Simulation summary

1. Ag1 Au2 In2 Ni1 (R3m, rhombohedral): DFT-HSE06 (remark: doubtful: it includes the strain energy of another functional's geometry) formation energy 0.04 eV per atom
2. CoPt3Fe12 (P4/mmm): PET-OMat-S (machine-learned potential) (remark: without LO-TO splitting) highest-frequency Γ mode without LO–TO splitting 280 cm⁻¹